r2SCAN run on cubic aluminum phosphide finished: energy relative to the wurtzite structure = -5.19 meV/atom
rSCAN run on BP (boron phosphide) (P63/mmc, no. 194) (remark: doubtful: it includes the strain energy of another functional's geometry) finished: energy relative to the wurtzite structure = 1330 meV/atom
r2SCAN run on AlN (aluminum nitride) (Fm-3m, no. 225) finished: energy relative to the wurtzite structure = 168.2 meV/atom
WC run on B1 beryllium telluride (remark: doubtful: it includes the strain energy of another functional's geometry) finished: energy relative to the wurtzite structure = 448.9 meV/atom
PET-OMAD-S (machine-learned potential) run on zinc blende ZnO finished: energy relative to the wurtzite structure = 5.52 meV/atom
PBEsol+D3(BJ) run on CdS (cadmium sulfide) (P-6m2, no. 187) (remark: doubtful: it includes the strain energy of another functional's geometry) finished: energy relative to the wurtzite structure = 196.9 meV/atom
revPBE run on GaN (P63/mmc) (remark: doubtful: it includes the strain energy of another functional's geometry) finished: energy relative to the wurtzite structure = 621.0 meV/atom
GFN1-xTB (tight binding) run on CuCl (copper(I) chloride) (Fm-3m, no. 225) finished: energy relative to the wurtzite structure = 45.43 meV/atom